Computed values

Q: What does vdW-DF3-opt1 give for Ba2ScAgO4 in P4/mmm?
A: The directionally averaged hole effective mass (harmonic mean) is 0.878 mₑ, the VRH shear modulus G is 35.09 GPa, the VRH Young's modulus is 93.53 GPa, the single-crystal elastic constant C11 is 175.2 GPa and the single-crystal elastic constant C12 is 53.56 GPa.

Task: estimate the optB86b-vdW result for Y$_3$O$_4$Br in P4/mmm, #123.
Answer: directionally averaged hole effective mass (harmonic mean) 1.156 mₑ